Calculated properties

## In dangling bond (backed by two As and two O) near the Al2O3/In-terminated InAs(001) interface, 1.0 Å into the InAs from interface 1, the upper cation-terminated (001) face of InAs against Al2O3, total charge 0, reaction: In• + NH3 → In-NH2 + H
r²SCAN results
remark: one path at one site in one model; an end point may not be fully relaxed; may include a change elsewhere in the stack; the released atom ends up bonded, not free; not checked against measurements
energy of the transition state relative to the final state: 0.97 eV

## a-La2O3/a-SiO2 interface with a nearby oxygen vacancy, 1.2 Å into the amorphous SiO2 from interface 1, total charge 0, reaction: Si-Si + a free H atom → Si• + H-Si, or a bridge of H
r2SCAN+rVV10 results
remark: one path at one site in one model; may include a change elsewhere in the stack; not checked against measurements
energy of the transition state relative to the final state: 1.25 eV

## uncovered rutile TiO2(110), reaction H2 → H* + H* (dissociative adsorption), 1.15 nm² supercell
ωB97M-V//r2SCAN+rVV10 results
remark: r2SCAN+rVV10 missed its lab check on barriers; a product with both H on O may be much lower; sensitive to the slab's thickness
ΔE‡_rev: 0.75 eV

## non-crystalline Si3N4 with surface concentrations [NH2] = 4.3 nm⁻² and [NH] = 4.3 nm⁻², etch step (*N)2(*NH)Si(NH2) + HF(g) + HF(g) → (*N)2SiF(NH2)···*NH2 + HF(g) (HF adding across the Si-N back bond (to *NH), with a second HF as the proton's relay), reactive Si, pre-reaction Si–N bond lengths 1.71, 1.71, 1.81, 1.85 Å, 1.16 nm² supercell
HSE06-D3(BJ)//r2SCAN+rVV10 results
remark: r2SCAN+rVV10 missed its lab check on barriers; a higher saddle may lie on the way; its edge-sharing tetrahedra may be unusually reactive; one patch of a glass that a learned potential made; one site of one small amorphous model; other bonds change too; the saddle covers only a later part of the step; the saddle covers only part of the step; the surface is metastable, as it has a lower form
energy barrier for the back reaction from the adsorbed product complex: 2.49 eV

## chlorinated (-111) facet of m-HfO2 carrying 9.2 Cl per square nanometre, ligand transfer Cl* + Htfac → tfac* + HCl (tfac = trifluoroacetylacetonate), which hands tfac to a top Hf atom (originally bonded to 4 O and 3 Cl), 1.31 nm² supercell
ωB97M-V//r2SCAN+rVV10 results
remark: r2SCAN+rVV10 missed its lab check on barriers; a far lower form of the product probably exists; a higher saddle may lie on the way; a lower path may exist; includes the strain of a crowded layer
energy barrier of the back reaction from the adsorbed products: 0.82 eV

## near-interface O dangling bond back-bonded to two Al for amorphous Al2O3 on monolayer MoS2, 1.6 Å into the amorphous Al2O3 from interface 1, total charge 0, reaction: O-H + H′2 → O-H′ + HH′
HSE06+D3(BJ) results
remark: one path at one site in one model; an end point may not be fully relaxed; not checked against measurements
energy of the transition state relative to the final state: 1.57 eV

## α-Al2O3(1-102) hydroxylated to 4.1 terminal OH and 4.1 bridging OH per nm², etch step *Al + *OH + HF(g) + H2O(g) → *Al-F + H2O(g) + H2O(g) (HF turning OH into H2O, with H2O as the proton's relay), cell area 1.22 nm²
r2SCAN+rVV10 results
remark: not checked against measurements; a higher saddle may lie on the way; the barrier may be largely the molecule's release from another site; the saddle covers only a later part of the step; the saddle covers only part of the step
energy barrier for the back reaction from the adsorbed product complex: 2.50 eV

## hydrogen-terminated Si(001)-2×1 surface, reaction Si2H6(g) + H* → SiH3* + SiH4(g) (exchange with a surface group; the molecule's Si atom gives one of its own H atoms to the leaving group, and takes the surface's) at a surface Ge atom next to Si, 2.36 nm² supercell
RPBE//r2SCAN+rVV10 results
remark: not checked against measurements; a higher saddle may lie on the way
Ea,rev (largest minimum-to-saddle rise): 1.90 eV